First-principles data

compound, system, functional, remark, result
amorphous indium gallium zinc oxide (In:Ga:Zn = 3:1:2 in atomic ratio) with interstitial hydrogen, avg. over sites, DD-PBE0 + transition-state theory with r²SCAN prefactors, a learned potential made the glass; not checked against measurements; in r2SCAN it would probably ionise first at some sites, "log10 of the lowest-barrier hop's rate per second (charge -1, H moves among the metals, at 100 °C) 1.9; log10 of the lowest-barrier hop's rate per second (charge -1, H moves among the metals, at 250 °C) 5.1; log10 of the lowest-barrier hop's rate per second (charge -1, H moves among the metals, at 400 °C) 6.9"
2H-aluminium nitride, "cadmium on the aluminum site (CdAl), N↑ − N↓ equivalent to 2 μB at q = +1 and 1 μB at q = 0", DD-r²SCAN, "from an extrapolated curve; such barriers missed their lab check, and real ones can be far lower", classical capture barrier from the configuration-coordinate curves (hole capture at charge 0) 0.04 eV